Within VASP (PBEsol with hybrid band edges), 10^20.4 cm⁻³ Zn-doped GaSb from growth at 700 °C and anion share 1 is found to have a log₁₀ of the free-hole density nh in cm⁻³ of 20.39, an acceptor energy level of 0.0107 eV, a common logarithm of the solubility per cubic centimeter of 20.52 and a supersaturation Δμ of -0.0768 eV. 10^18.8 cm⁻³ Na-doped SnS from growth at 700 °C and anion share 0.7 was studied in VASP (PBEsol with hybrid band edges), where its log₁₀ of the free-hole density nh in cm⁻³ equals 19.58, its base-10 logarithm of the compensating charge per cubic centimeter equals 15.15, its common logarithm of the solubility per cubic centimeter equals 20.48 and its supersaturation Δμ equals -0.560 eV. Within VASP (PBEsol with hybrid band edges), SnSe with 35% SnS, doped with 10^17 cm⁻³ Ag, grown at 360 °C with anion share 1 is found to have a log₁₀ of the free-hole density nh in cm⁻³ of 18.46, a base-10 logarithm of the compensating charge per cubic centimeter of 12.63, a common logarithm of the solubility per cubic centimeter of 18.59 and a supersaturation Δμ of -0.228 eV. a sample of GaSe grown at 400 °C (anion share 1) with 10^18.65 P and 10^16 O dopant atoms per cubic centimeter was studied in HSE06 defect energies in mass-action equilibrium, where its log₁₀ of the free-hole density nh in cm⁻³ equals 16.25 and its base-10 logarithm of the compensating charge per cubic centimeter equals 12.71. Within VASP (PBEsol with hybrid band edges), the 4H polytype of SiC containing 10^17.4 Al dopant atoms/cm³ after growth at 1900 °C with anion share 0.8 is found to have a log₁₀ of the free-hole density nh in cm⁻³ of 15.49, a base-10 logarithm of the compensating charge per cubic centimeter of 14.12 and a supersaturation Δμ of -1.69 eV. Within VASP (PBEsol with hybrid band edges), GaP, doped with 10^18.35 cm⁻³ Zn, grown at 850 °C with anion share 0.5 and 10^−3.5 bar of hydrogen, annealed at 350 °C is found to have a log₁₀ of the free-hole density nh in cm⁻³ of 18.21, an acceptor energy level of 0.0451 eV, a base-10 logarithm of the compensating charge per cubic centimeter of 15.74 and a supersaturation Δμ of -0.435 eV. AlSb–33% GaSb solid solution with 10^18.5 cm⁻³ Zn doping, grown at 520 °C (anion share 0.6) was studied in VASP (PBEsol), where its log₁₀ of the free-hole density nh in cm⁻³ equals 18.50, its acceptor energy level equals 0.0238 eV, its base-10 logarithm of the compensating charge per cubic centimeter equals 12.9 and its supersaturation Δμ equals -0.592 eV. Within VASP (PBEsol with hybrid band edges), B-doped diamond (C) with a dopant concentration of 10^16.3 cm⁻³, annealed at 1100 °C after growth at 1100 °C and a hydrogen pressure of 10^−3 bar (remark: hydrogen from H2 or its compound with the anion, whichever gives it the lower chemical potential) is found to have a log₁₀ of the free-hole density nh in cm⁻³ of 14.51 and a supersaturation Δμ of -1.01 eV.